WC predicts that neutral antisite Cd on the As sublattice (8-fold site) in rhombohedral RbCd<sub>4</sub>As<sub>3</sub> (R-3m, #166) (supercell of 32 atoms) has a DOS near E<sub>F</sub> (about ±0.4 eV) of 0.137 states/eV per atom.
vdW-DF2 predicts that tetragonal Hf<sub>5</sub>TiCr<sub>2</sub>N<sub>8</sub> (I4/mmm, #139) has a DOS near E<sub>F</sub> (about ±0.4 eV) of 0.371 states/eV per atom, a spin polarization around the Fermi energy of 10.02 % and a largest local spin magnetic moment μ<sub>spin</sub> of 2.766 Bohr magnetons.
SCAN gives orthorhombic dicobalt germanide (Pnma, #62) a DOS near E<sub>F</sub> (about ±0.4 eV) of 0.650 states/eV per atom, a spin polarization around the Fermi energy of -35.81 % and a largest local spin magnetic moment μ<sub>spin</sub> of 1.156 Bohr magnetons.
GGA-PBE predicts that a two-dimensional structure of nickel(II) oxide has a DOS near E<sub>F</sub> (about ±0.4 eV) of 0.928 states/eV per atom, a spin polarization around the Fermi energy of -42.39 % and a largest local spin magnetic moment μ<sub>spin</sub> of 0.790 Bohr magnetons.